Computed values

intermetallic Fe2Co2Pt5Au3 in Cm / PBEsol / theoretical density 17.29 g/cm3 / average distance from each atom to its closest neighbor 2.627 angstrom / a-axis length 7.703 angstrom / lattice constant b 7.732 angstrom / lattice parameter c 6.105 angstrom / β (conventional cell) 108.4 °